Calculated properties

1. (101) surface of α-cristobalite SiO2 bearing 2.4 trimethylsiloxy and 2.4 OH groups per square nanometer, Cl atom (bonded to B; one of 3 alike) of intact adsorbed BCl3, adsorbate coverage of 0.61 per nm²: HSE06 ΔSCF on r2SCAN+rVV10 geometries (remark: not checked against measurements; one of several forms of this termination; at best metastable, as a reacted form is lower) Cl 2p3/2 binding energy shift relative to Cl bonded to B in gas-phase BCl3 -2.63 eV
2. hydroxylated α-Al2O3(0001) (15.3 bridging OH/nm²), Cl atom (bonded to Si; accepting 2 H bonds from O; one of 2 alike) of intact adsorbed SiH2Cl2, adsorbate coverage of 0.73 per nm²: r2SCAN ΔSCF on r2SCAN+rVV10 geometries (remark: not checked against measurements; a bond of the surface opens) Cl 2p3/2 binding energy shift relative to Cl bonded to Si in gas-phase SiH2Cl2 -3.63 eV, Cl 2p3/2 initial-state shift vs. Si-bound Cl in SiH2Cl2(g) -2.28 eV, final-state contribution to the Cl 2p3/2 core-level shift relative to Cl bonded to Si in gas-phase SiH2Cl2 -1.35 eV
3. Si(100)-(2×1), with one Cl on each dimer atom, Cl atom (in CH3AlCl; bonded to Al) of reacted AlMe2Cl (split into CH3AlCl2 (with Cl from the slab, with no bond to the surface) and CH3 (on Si)), coverage 0.85 per nm²: PBEsol ΔSCF on r2SCAN+rVV10 geometries (remark: not checked against measurements; other products may be lower) core-level Cl 2p3/2 binding-energy shift (relative to Cl bonded to Al in gaseous AlMe2Cl) -0.69 eV
4. pristine Ir(111), Cl atom (in Cl3MoO; bonded to Mo) of reacted MoOCl4 (split into Cl3MoO (on Ir) and Cl (on Ir)), adsorbate coverage of 0.98 per nm²: r2SCAN ΔSCF on r2SCAN+rVV10 geometries (remark: not checked against measurements; other products may be lower; a charge-transfer final state, so the main line may lie higher) ΔBE(Cl 2p3/2) vs. Cl bonded to Mo in MoOCl4(g) (adsorbate-free surface work function Φ added) -2.25 eV, Cl 2p3/2 BE shift due to final-state effects, referenced to Cl bound to Mo in MoOCl4 vapor (WF of the adsorbate-free surface added to the BE) -1.96 eV
5. aminated m-HfO2(001) with 3.8 bridging NH2/nm² and 3.8 bridging OH/nm², Cl atom (in Cl3Hf; bonded to Hf; accepting an H bond from N; one of 2 alike) of the adsorbed product of the step N-H* + HfCl4 → N-HfCl3* + HCl, adsorbate coverage of 0.95 per nm²: PBEsol ΔSCF on r2SCAN+rVV10 geometries (remark: not checked against measurements; the surface is metastable, as it has a lower form; the product may have lower forms) Cl 2p3/2 binding energy shift relative to Cl bonded to Hf in gas-phase HfCl4 -3.40 eV
6. pristine Ru(0001), Cl atom (bonded to 3 Ru of the surface) of reacted SiCl4 (split into Cl3Si (on Ru) and Cl (on Ru)), adsorbate coverage of 0.99 per nm²: RPBE ΔSCF on r2SCAN+rVV10 geometries (remark: not checked against measurements; other products may be lower) ΔBE(Cl 2p3/2) vs. Cl bonded to Si in SiCl4(g) (adsorbate-free surface work function Φ added) -2.86 eV
7. bare, unpassivated (110) NiAl, Cl atom (in Cl3Ge; bonded to Ge, and to Al of the surface; one of 2 alike) of reacted GeCl4 (split into Cl3Ge (on Al and Ni) and Cl (on Al and Ni)), adsorbate coverage of 1.08 per nm²: r2SCAN ΔSCF on r2SCAN+rVV10 geometries (remark: not checked against measurements; other products may be lower) ΔBE(Cl 2p3/2) vs. Cl bonded to Ge in GeCl4(g) (adsorbate-free surface work function Φ added) -2.98 eV, initial-state part of BE(Cl 2p3/2) + Φ(adsorbate-free surface) − BE(2p3/2 of Ge-bonded Cl in GeCl4 gas) -0.23 eV, Cl 2p3/2 BE shift due to final-state effects, referenced to Cl bound to Ge in GeCl4 vapor (WF of the adsorbate-free surface added to the BE) -2.75 eV
8. bare Cu(111), Cl atom (bonded to Si) of intact adsorbed SiH3Cl, coverage 1.14 per nm²: PBEsol ΔSCF on r2SCAN+rVV10 geometries (remark: not checked against measurements; at best metastable, as a reacted form is lower) ΔBE(Cl 2p3/2) vs. Cl bonded to Si in SiH3Cl(g) (adsorbate-free surface work function Φ added) -2.26 eV
9. bare (0001)-oriented β-Si3N4 surface, Cl atom (in ClH2Si; bonded to Si, and to Si of the surface) of reacted SiH2Cl2 (split into ClH2Si (on N and Si) and Cl (on Si)), adsorbate coverage of 0.67 per nm²: PBEsol ΔSCF on r2SCAN+rVV10 geometries (remark: not checked against measurements; the surface is metastable, as it has a lower form; other products may be lower) Cl 2p3/2 binding energy shift relative to Cl bonded to Si in gas-phase SiH2Cl2 0.02 eV
10. bare, unpassivated (110) RuAl, Cl atom (in Cl2Si; bonded to Si; one of 2 alike) of reacted SiHCl3 (split into Cl2Si (on Ru), H (on Ru) and Cl (on Al and Ru)), adsorbate coverage of 1.00 per nm²: RPBE ΔSCF on r2SCAN+rVV10 geometries (remark: not checked against measurements; other products may be lower) ΔBE(Cl 2p3/2) vs. Cl bonded to Si in SiHCl3(g) (adsorbate-free surface work function Φ added) -3.33 eV
11. p(2×1)-O/Mo(110) (0.5 ML, threefold hollow), Cl atom (in ClH2Si; bonded to Si) of reacted SiH2Cl2 (split into ClH2Si (on O) and Cl (on Mo)), adsorbate coverage of 0.89 per nm²: RPBE ΔSCF on r2SCAN+rVV10 geometries (remark: not checked against measurements; other products may be lower) ΔBE(Cl 2p3/2) vs. Cl bonded to Si in SiH2Cl2(g) (adsorbate-free surface work function Φ added) -1.41 eV
12. OH-terminated amorphous InGaZnO4 (6.9 OH nm⁻²), Cl atom (bonded to Si; accepting 2 H bonds from O) of intact adsorbed SiH2Cl2, adsorbate coverage of 0.86 per nm²: r2SCAN ΔSCF on r2SCAN+rVV10 geometries (remark: not checked against measurements; one small patch, and a learned potential made the glass; the surface is metastable, as it has a lower form; at best metastable, as a reacted form is lower) Cl 2p3/2 binding energy shift relative to Cl bonded to Si in gas-phase SiH2Cl2 -2.98 eV, Cl 2p3/2 initial-state shift vs. Si-bound Cl in SiH2Cl2(g) -1.53 eV, final-state contribution to the Cl 2p3/2 core-level shift relative to Cl bonded to Si in gas-phase SiH2Cl2 -1.45 eV
13. bare Ge(100), with buckled dimers (p(2×2)), Cl atom (bonded to Hf; one of 3 alike) of intact adsorbed HfCl4, coverage 0.78 per nm²: PBEsol ΔSCF on r2SCAN+rVV10 geometries (remark: not checked against measurements) Cl 2p3/2 binding energy shift relative to Cl bonded to Hf in gas-phase HfCl4 -2.84 eV
14. bare, unpassivated (10-10) AlN, Cl atom (bonded to Al of the surface) of reacted HCl (split into Cl (on Al) and H (on N)), adsorbate coverage of 1.08 per nm²: r2SCAN ΔSCF on r2SCAN+rVV10 geometries (remark: not checked against measurements; other products may be lower) Cl 2p3/2 binding energy shift relative to Cl bonded to H in gas-phase HCl -4.02 eV, Cl 2p3/2 initial-state shift vs. H-bound Cl in HCl(g) -1.73 eV, final-state contribution to the Cl 2p3/2 core-level shift relative to Cl bonded to H in gas-phase HCl -2.29 eV